Compound	Symmetry	Theory	Calculated bandgap energy [eV]
CsBaAsSe<sub>4</sub>	Pnma	HSE06	1.9
K4CuIn5Se10	Cc	HSE06	2.5
intermetallic LiTiPtGa	F-43m	HSE06	1.8
zinc hafnium nitride (ZnHfN<sub>2</sub>)	Pna2<sub>1</sub>	r2SCAN	2.9